At the DFT-PBEsol level, the band of the rock of CH3 bonded to Si (the 3rd highest in wavenumber of 3 such; 4 modes per cell) on amorphous SiO2 slab terminated with 2.1 O-Si(CH3)3 and 2.1 OH per nm² of surface (slab model with a cell area of 1.5 nm²) (remark: not checked against measurements; one small patch, and a learned potential made the glass; rough, from few k-points) shows an infrared intensity (per cell, summed over both in-plane directions) of 8.7 km/mol. According to DFT-r2SCAN, an In atom (bonded to 5 O at 2.02 to 2.27 Å) in amorphous oxide of In and Ga in the atomic ratio 1:1 (sample 6, generated by quenching, no defect introduced) (remark: such values missed their lab check, which had only other elements; a learned potential made the glass) has a quadrupole coupling C_Q of ¹¹⁵In of 272 MHz and a field-gradient asymmetry η of 0.60. According to DFT-HSE06, an O vacancy with 2 N in place of 2 O beside it near the interface of Al2O3 on GaN(0001) (0.8 Å into the amorphous Al2O3 from interface 1, the Ga face, (0001), of GaN against Al2O3) (remark: one site in one model; shallow levels aren't counted; involves a charge at which two N have bonded as N2 or its anion; the defect moves or rebonds away from this site; includes a wider rearrangement of the stack) has a stable charge with the Fermi level at the VBM of GaN of 4 e and a stable charge with the Fermi level at the CBM of GaN of 0.00 e. According to HSE06 + transition-state theory with a kT/h prefactor, As_2O≡Ga• near Al2O3 on cation-terminated In0.5Ga0.5As(001) (0.5 Å into the In0.5Ga0.5As from interface 2, the lower cation-terminated (001) face of In0.5Ga0.5As against Al2O3, total charge 0, reaction: Ga-H → bare Ga + H on a nearby anion) (remark: one path at one site in one model; not checked against measurements) has a log10 of the zero-point-corrected forward rate per second (at 125 °C) of -1.4 and a log10 of the zero-point-corrected forward rate per second (at 400 °C) of 4.7. According to DFT-r2SCAN, a silicon-on-hafnium antisite adjacent to a silicon-on-hafnium antisite in hafnon (HfSiO4) (charge +2, C1 symmetry, local vibrational mode: the 2nd highest of 4 found about its light atoms, in a phonon gap) (remark: further local modes may be missing) has a share of the mode's kinetic energy (on the other of the defect's two Si) of 0.20, a share of the mode's kinetic energy (on a nearby Si, the higher in share of 2 such) of 0.14, a share of the mode's kinetic energy (on an O 1.68 Å from the defect's Si) of 0.11, a share of the mode's kinetic energy (on a nearby Si, the lower in share of 2 such) of 0.10, a share of the mode's kinetic energy (on a nearby O) of 0.08 and a share of the mode's kinetic energy (on an O 1.60 Å from the defect's Si, the higher in share of 2 such) of 0.07. According to detailed balance with unit sticking on r2SCAN+rVV10//rev-vdW-DF2, CH3C(CH2)CH3 adsorbed on the Al-terminated NiAl(100) surface (remark: the same calculation in rev-vdW-DF2 missed its lab check on binding energies) has a log10 of the desorption rate constant in s⁻¹ (200 °C) of -0.3, a log10 of the desorption rate constant in s⁻¹ (300 °C) of 2.8 and a log10 of the desorption rate constant in s⁻¹ (400 °C) of 4.9. According to optB88-vdW//rev-vdW-DF2, SiCl4* → SiCl3* + Cl* on Si-terminated Mo3Si(110) with 5.9 Si/nm² preadsorbed (periodic surface cell of 1.35 square nanometres) (remark: the same calculation in rev-vdW-DF2 missed its lab check on clean surfaces' barriers) has an activation barrier from the adsorbed reactant of 1.11 eV, a reverse activation barrier from the separately adsorbed products of 1.22 eV and an energy of the transition state relative to the gas-phase reactant of 0.58 eV. According to r2SCAN+rVV10, (La + W)-doped rutile TiO2 (16-f.u. cell, Ti sites substituted with 2 La and 1 W) (energetically preferred among sampled configurations, mechanically free, P1 structure) (remark: not checked against measurements; the rutile cell is partly reconstructed; the rutile cell can't hold a distortion that may lower it) has a mean bond length of Ti of 1.925 Å, a shortest bond of Ti of 1.788 Å, an effective coordination number of Ti of 5.2, a largest displacement of Ti from its ideal site of 0.58 Å, a mean bond length of W of 1.886 Å and a shortest bond of W of 1.775 Å. According to PBEsol ΔSCF on HSE06 geometries, an N atom (bonded to 3 Si at 1.76 to 1.80 Å; 5.1 Å from the defect's centre; 2.9 Å into the amorphous Si3N4 from the other interface) at an N vacancy (charge 0; spin moment 1 μB; 4.2 Å into the amorphous Si3N4 from the interface) in a stack of Si3N4 film on the Si(111) substrate (remark: atoms' shifts narrowly missed their lab check; one small model of the interface; the mean of any spin-split line; atoms move off their sites) has a core-level N 1s binding-energy shift (relative to the same atom without the defect) of 2.27 eV. At the optB88-vdW//rev-vdW-DF2 level, the reaction AlCl3* + CuCl* → AlCl4* + Cu* on Al/Cu-terminated θ-CuAl2(101) (remark: this method puts whole depositions too far uphill) shows a reaction energy (each species adsorbed separately) of 0.33 eV. At the DFT-PBEsol level, the band of the Mo-O stretch of O bonded to Mo and Ti (mixed with the Ti-O stretch of O bonded to Mo and Ti; the lower in wavenumber of 2 such; one mode per cell) at the reacting site after the step MoO2Cl2 → MoO2Cl* + Cl* on bare TiN(100) (1.2 nm² cell) (remark: the product may have lower forms) shows a mean length of the stretching bonds of 1.834 Å. At the HISS level, P on Si's site with added H near the interface of SiO2 on the polar faces of 4H-SiC (3.2 Å into the 4H-SiC from interface 1, the Si face, (0001), of 4H-SiC against SiO2) (remark: one site in one model; not checked against measurements) shows a binding energy (positive if bound) relative to a free H atom (charge +1 before and after) of -0.06 eV, a binding energy (positive if bound) relative to a free H atom (charge 0 before and after) of 2.15 eV, a binding energy (positive if bound) relative to a free H atom (Fermi level at mid-gap of 4H-SiC) of 0.09 eV and a binding energy (positive if bound) relative to a free H atom (Fermi level at the CBM of 4H-SiC) of 1.93 eV. At the r2SCAN-D4/SMD//B3LYP-D4 level, HF-assisted B–F bond hydrolysis in aqueous [BF3-F]⁻ (3 additional explicit water molecules, 1 M etchant, direct pathway without adduct formation) (remark: this method missed its lab check) shows a Gibbs energy of the reactant complex relative to the separated reactants (25 °C) of 21.3 kJ/mol, a Gibbs energy of the transition state relative to the separated reactants (B-O forms, B-F breaks and 3 H transfers, 25 °C) of 134.0 kJ/mol and a Gibbs energy of the product complex relative to the separated reactants (25 °C) of 35.7 kJ/mol. According to PBE0-D3(BJ)/SMD//B3LYP-D4, the aqueous-phase scission of the Si-C linkage by HF2⁻ in the Si(CH3)(OH)2-CH3 cluster representing an organosilicate low-κ dielectric (cluster + 3 explicit waters, 1 mol dm⁻³ etchant, competing non-lowest path, dissociative) (remark: this method missed its lab check; rough, as a constrained structure stands in for a saddle) has a Gibbs energy barrier at 25 °C (largest rise from the reactants or any minimum reached first) of 168.2 kJ/mol. At the DFT-r2SCAN level, Ru at the Σ13 (320)[001] symmetric tilt grain boundary in fcc Cu (one solute atom per 0.69 nm²) (remark: only its sign was checked against measurements) shows a Rice-Wang change in the work of separation per solute atom (negative if embrittling) (solute left where the cleavage finds it) of 0.88 eV and a change in the work of separation per area (solute left where the cleavage finds it) of 0.20 J/m². According to r2SCAN+rVV10, WCl5 adsorbed at the bare (10-10) facet of AlN (coverage 1.08 per nm², reacted: split into WCl4 (on Al and N) and Cl (on Al), 1 W-Cl bond opened) (remark: not checked against measurements; other products may be lower) has a reactive adsorption energy from the gas (negative if exothermic) of -6.48 eV. According to DFT-HSE06, F on O's site next to Ge on Y's site in cubic Y2O3 (Ia-3) (in its lowest form at each charge) (remark: its two charges lie on unlike sites or axes; not checked against measurements) has a transition level above the valence band top at a hydrostatic volume change of -1.5% (+2/0) of 3.429 eV, a transition level above the valence band top at a hydrostatic volume change of +1.5% (+2/0) of 3.239 eV, a transition level above the valence band top at -2% biaxial strain in the (001) plane in the most favourable orientation (+2/0) of 3.428 eV, a transition level above the valence band top at +2% biaxial strain in the (001) plane in the most favourable orientation (+2/0) of 3.165 eV, a transition level above the valence band top at -1% strain under uniaxial stress along [110] in the most favourable orientation (+2/0) of 3.350 eV and a transition level above the valence band top at +1% strain under uniaxial stress along [110] in the most favourable orientation (+2/0) of 3.300 eV. At the RPBE on rescaled rev-vdW-DF2 geometries level, Pt_Ti in TiSi2(131) (C54 phase, Si/Ti termination, site depth 0.6 Å) (lattice constants ordered a < b < c) (remark: the same calculation in rev-vdW-DF2 missed its lab check on pure metals) shows a substitution energy (Pt taken from solid Pt, Ti returned to solid Ti) of 0.04 eV and a segregation energy (from the like site 4.6 Å deep, negative if this site is favored) of -0.76 eV. According to r2SCAN+rVV10, the Cr(001)/P4mm-PbTiO3(001)/Cr(001) junction in short circuit (16 cation planes thick, ending in TiO2 below and PbO above, bcc Cr strained to fit the film, abrupt single-domain model, polarized away from the top interface, at the interface that the polarization points away from) (remark: not checked against measurements) has an areal density of contacts from the film's O to the electrode's Cr of 6.6 per nm², a shortest length of contacts from the film's O to the electrode's Cr of 1.71 Å, a mean length of contacts from the film's O to the electrode's Cr of 1.71 Å, an areal density of contacts from the film's Pb to the electrode's Cr of 6.6 per nm², a shortest length of contacts from the film's Pb to the electrode's Cr of 2.68 Å and a mean length of contacts from the film's Pb to the electrode's Cr of 2.68 Å. At the DFT-r2SCAN level, an In atom (bonded to 5 O; 3.54 Å from the defect) (the lower in shift of 2 such) at an O vacancy (charge 0; the missing O was bonded to 3 In and 1 Ga; nearest metals Ga at 1.7 Å, In at 1.9 Å, In at 2.4 Å, In at 2.9 Å and In at 3.5 Å) in amorphous In-Ga-Zn oxide (In:Ga:Zn = 10:1:1) (remark: not checked against measurements; a learned potential made the glass; with the core hole its sign may differ) shows an initial-state In 1s binding-energy shift (relative to its element's mean in the defect-free film) of -0.10 eV and an initial-state In 1s binding-energy shift (relative to the same atom without the defect) of -0.03 eV. At the r2SCAN on r2SCAN+rVV10 geometries level, reacted SiMe3F (split into C2H6FSi (on Mo) and CH3 (on Mo)) on bare Mo(110) (coverage 0.89 per nm²) (remark: other products may be lower) shows a work function with the adsorbate of 3.92 eV. According to DFT-r2SCAN, Sr on Hf's site next to Ti on Hf's site in monoclinic HfO2 (P21/c) (charge -2) (remark: such values missed their lab check) has an initial-state O 1s binding-energy shift from the perfect crystal (one atom 0.9 Å from the defect's centre) of -0.20 eV, an initial-state O 1s binding-energy shift from the perfect crystal (one atom 2.2 Å from the defect's centre) of -0.09 eV, an initial-state O 1s binding-energy shift from the perfect crystal (one atom 2.4 Å from the defect's centre) of 0.02 eV, an initial-state O 1s binding-energy shift from the perfect crystal (one atom 2.6 Å from the defect's centre) of -0.76 eV, an initial-state O 1s binding-energy shift from the perfect crystal (one atom 3.1 Å from the defect's centre, the lower in value of 2 sorts there) of -0.65 eV and an initial-state O 1s binding-energy shift from the perfect crystal (one atom 3.1 Å from the defect's centre, the higher in value of 2 sorts there) of -0.37 eV. According to HSE06 (relaxed in HSE06), oxygen vacancy in amorphous Al–Sn–Zn–O (Al:Sn:Zn = 1:2:4) (remark: a learned potential made the glass; probably too shallow; leaves out levels buried in the valence band) has a standard deviation over sites of the filled Kohn-Sham defect level (charge 0) of 0.23 eV. At the DFT-r2SCAN level, interstitial H in amorphous In2O3 (in cells of 150 atoms) (N = 150 atoms, sample 2, EF − E_CBM = 0, with respect to ½H2) (remark: a learned potential made the glass; not checked against measurements; the trap may ionise in a larger cell) shows a formation energy at the most stable site (charge -1, as a hydroxyl beside two trapped electrons) of 1.05 eV.